Simulation summary

## ordered Ta2Se0.25S0.75 (#107)
r2SCAN+rVV10 results
reflectance at 589 nm: 51.01 %
refractive index at 589 nm: 2.658
extinction coefficient at 589 nm: 2.885
refractive index at 193 nm: 2.032
extinction coefficient at 193 nm: 2.539

## Ti6Y2N (P-3m1)
r2SCAN meta-GGA results
calculated band gap: 0.00 eV

## HfFe6Ir (#123), constrained to the VFe6Ir lattice
r2SCAN meta-GGA results
net moment: 1.86 μB per atom

## VTaNbN3 (#156), pressurized to 3 GPa
r2SCAN meta-GGA results
change in volume: -0.908 %

## CaCu3O4 (Cmmm), -0.5% uniaxial strain along [010]
MACE-MPA-0 (machine-learned potential) results
volume: 12.3 Å³ per atom

## Sr2CuO2Cl2 (#139), +3% [110] uniaxial strain
PBEsol+DMFT results
largest lasting moment of a d shell in the paramagnet: 0.828 μB
largest instantaneous moment of a d shell: 0.928 μB

## rhombohedral perovskite KNbO3, strained +1.5% in shear between [11-20] and [1-100]
DFT-LDA results
energy relative to the unstrained cell: 0.763 meV/atom
shear stress: 1.264 GPa

## Y2Co4Si3P (#99), ferromagnetic
SOGGA results
volume: 13.8 Å³ per atom

## Ba3PtPd8 (#166), constrained to the Ca3PtPd8 lattice
DFT (PBEsol) results
bulk modulus: 171 GPa

## PdAuCu3 (#15), strained +4.5% in shear between [010] and [100]
r2SCAN+SOC results
density of states within about 0.2 eV of the Fermi level: 0.297 states/eV per atom

## MgHg4S2Se3 (#160)
r2SCAN meta-GGA results
energy of formation: -0.48 eV per atom

## MgNi2Cl6 (#12)
r2SCAN+rVV10 results
mean distance from the Ni site to its 6 nearest neighbours: 2.400 Å

## Ti2VAu (P4/mmm)
r2SCAN meta-GGA results
energy of formation: -0.27 eV per atom

## HfSn2PtS8 (P2/m)
SCAN+rVV10 results
remark: doubtful
mean electron mass: 0.86 electron masses

## YPd4Cu2Si (#166)
PET-OMAD-S (machine-learned potential) results
bulk modulus: 137 GPa

## MnFe4Co15 (#123)
PET-OMat-S (machine-learned potential) results
remark: without LO-TO splitting
top optical phonon: 282 cm⁻¹

## Zr4Ir2Co (#166), pressurized to 8 GPa
r2SCAN meta-GGA results
density of states within about 0.2 eV of the Fermi level: 0.518 states/eV per atom
spin polarisation near the Fermi level: 29.10 %
largest spin moment on one atom: 1.490 μB

## Cd4HgSTe4 (#8)
r2SCAN meta-GGA results
volume: 33.1 Å³ per atom

## MoPd5 (#189)
DFT (PBEsol) results
density of states within about 0.2 eV of the Fermi level: 0.983 states/eV per atom
shear modulus (Hill average): 65.36 GPa
Young's modulus (Hill average): 179.1 GPa
elastic constant C11: 341.2 GPa
elastic constant C12: 184.6 GPa
elastic constant C13: 155.2 GPa

## Au8Ag (#139), +1% [110] uniaxial strain
r2SCAN+rVV10 results
calculated band gap: 0.00 eV

## alpha-Sn2P2O7 (P21/c)
r2SCAN meta-GGA results
density: 4.069 g/cm³
mean distance to the nearest neighbour: 1.630 Å
lattice constant a: 5.197 Å
lattice constant b: 9.657 Å
lattice constant c: 7.377 Å
β of the conventional cell: 114.9 °
expt.: Sn2P2O7 (amorphous): density = 4.009 g/cm³ (289.6 K, amorphous powder)

## Co3Pd (Pmmn)
r2SCAN meta-GGA results
net moment: 1.49 μB per atom

## Li2Sc2SiS6 (#9)
DFT (PBEsol) results
remark: doubtful
hole mass (harmonic mean over directions): 1.698 m_e

## BiPSe3 (#11)
PET-MAD-S 1.6 (machine-learned potential) results
remark: doubtful: it relaxed to a cell whose proportions differ from the given one's by over 8%
lowest optical phonon at the zone centre (negative if imaginary): -140.4 cm⁻¹